At the r²SCAN level, Al3YO6 [C2/c, monoclinic] (evaluated at temperature T = 300 K) shows a lattice thermal conductivity along the a axis of 7.7 W/(m·K), a κ_lat (b axis) of 7.4 W/(m·K) and a LTC along the c-axis of 9.6 W/(m·K).